CaAu₅Pb₂ [#71]; DFT (PBEsol); lowest optical phonon at the zone centre (negative if imaginary) 39.68 cm⁻¹
Ti₆O [#162], -3.6% equibiaxial strain in (11-20), other strain components zero; r2SCAN meta-GGA; density of states within about 0.2 eV of the Fermi level 0.642 states/eV per atom; mean in-plane stress, positive in tension -14.09 GPa
L12 MnPt₃ [#221], parallel spin configuration; r2SCAN meta-GGA; largest spin moment on one atom 4.120 μB [observed: MnPt3 (Cu3Au type, Pm-3m): ordered moment = 3.6 μB (for Mn, 77 K, atomically ordered)]
C₁₂H₁₆CdN₂S₈ [#12]; TM; theoretical band gap 1.49 eV